Calculated properties

crystal	space group	case	theory	remark	result	measured
orthorhombic La4Rh3Si	Pmm2, no. 25	-	r²SCAN with the coupling to phonons	-	electronic heat capacity coefficient calculated with r2SCAN, after any correction for spin-orbit interaction 17.40 mJ/(mol K²)	-
(1 1 1)-oriented monoclinic Cs2N2Cl surface	C2/m, no. 12	-	r²SCAN+rVV10	-	surface energy γ 0.2 J m-2	-
monoclinic Fe3Al8	C2/c, no. 15	-	r²SCAN+rVV10	-	V/N 13 A^3/atom	-
(0001)-oriented rhombohedral CaAl2As2O7 surface	R32, no. 155	-	r²SCAN	may be polar	surface energy γ 2.1 J m-2	-
monoclinic samarium pyrogermanate	C2/m, no. 12	-	HSE06	4f levels left out	computed E_gap 5.8 eV	-
chalcopyrite copper gallium telluride	I-42d, no. 122	-	AMSET without the carriers' screening of phonons (r²SCAN's bands fitted to HSE06's, with spin-orbit coupling)	-	AMSET thermopower at n = 10¹⁹ cm⁻³ and T = 900 K -302 μV K⁻¹; electron POP scattering rate at 900 K (undoped crystal) 38.2 per ps	-
tetragonal ordered Zr0.75Ti0.25O2	I-42m, no. 121	-	r²SCANh	-	V/N 11 A^3/atom	-
monoclinic K5Bi2Sb2	C2/m, no. 12	wavelength: 633, thickness: 10	r²SCAN	-	a* value 3; color coordinate b* -6; CIE 1976 a,b chroma 6; solar absorptance α_s (flat surface) 74 %; visible light transmission (VLT) at 10 nm film thickness 53 %; energy width of the hyperbolic regime 0.22 eV	-
rhombohedral NaLuTe2	R-3m, no. 166	-	r²SCAN+rVV10	-	bulk modulus K 36 GPa	-
Sr3Ag2	R-3	-	r²SCAN+rVV10	-	modulus of elasticity in shear 11 GPa; elastic modulus (E) 28 GPa	-
(4 1 -1)-oriented monoclinic Ba3Pt2Zn2As4 surface	C2/m, no. 12	-	r²SCAN	-	WF 3.4 eV	-
orthorhombic YPd2Ga	Pnma, no. 62	-	r²SCAN	-	modulus of elasticity in shear 35 GPa; elastic modulus (E) 95 GPa	-
monoclinic HgGa4Sb4Te	Cm, no. 8	-	r²SCAN+rVV10	-	E_f -0.2 eV/atom	-
trigonal W2Si	P-31m, no. 162	-	r²SCAN	-	ρ 12.40 g cm⁻³; E_hull (compound itself excluded from the hull) 745 meV per atom; cohesive energy 6.29 eV/atom; DOS at the Fermi level 0.33 per eV per atom	-
Sc2Se3	Fddd	-	HSE06	-	computed smallest direct gap 1.38 eV	band gap 2.13 eV
hexagonal La2Si3O9	P6_3/m, no. 176	-	Boltzmann equation in r²SCAN	-	fraction of the phonon thermal conductivity carried by interband tunneling at 300 K (r2SCAN BTE) 11.10 %; max/min LTC anisotropy at 300 K (DFT-r2SCAN + BTE) 1.11; r2SCAN BTE phonon thermal conductivity κ_ph in the direction of poorest heat conduction at 300 K 2.80 W/(m K); mean relative phonon linewidth at 300 K (BTE, r2SCAN) 1.96 %; r²SCAN-calculated mean κ_ph at 300 K 3.02 W/(m K)	-